magnesium zinc nitride Mg₃ZnN (space group Pm3̄m)
functional: DFT-r2SCAN
net magnetic moment: 0.00 μB per atom

ordered Mg₀.₈Cd₀.₂Te (space group P3m1)
functional: r²SCAN+rVV10
net magnetic moment: 0.00 μB per atom

MgZr4N5 (space group C2/m)
functional: DFT-r2SCAN
net magnetic moment: 0.00 μB per atom

K₂Se₂O₇ (space group C2/c)
functional: r²SCAN+rVV10
net magnetic moment: 0.00 μB per atom

Ba₅(BO₃)₃(CN) (space group C222₁)
functional: DFT-HSE06
net magnetic moment: 0.00 μB per atom

intermetallic CsAu₂Bi₂ (space group I4/mmm)
functional: r²SCAN+rVV10
net magnetic moment: 0.00 μB per atom

potassium vanadium oxide K₂V₃O₈ (space group P4bm)
functional: r²SCAN+U
remark: the magnetic order is undecided
net magnetic moment: 0.08 μB per atom

barium samarium niobium oxide Ba₂SmNbO₆ (space group Fm3̄m)
functional: DFT-r2SCAN
remark: 4f moments left out
net magnetic moment: 0.00 μB per atom

Cu₁₂RhO₄(PO₄)₃ (space group P1)
functional: DFT-r2SCAN
remark: the magnetic order is undecided
net magnetic moment: 0.04 μB per atom

calcium aluminum oxide Ca₄Al₆O₁₃ (space group I4̄3m)
functional: r²SCAN+rVV10
net magnetic moment: 0.00 μB per atom

nickel bismuth selenide Ni₃Bi₂Se₂ (space group R3̄m)
functional: r²SCAN+rVV10
net magnetic moment: 0.00 μB per atom

CoAl₂₄B₇N₃₂ (space group P1)
functional: DFT-r2SCAN
remark: the magnetic order is undecided
net magnetic moment: 0.06 μB per atom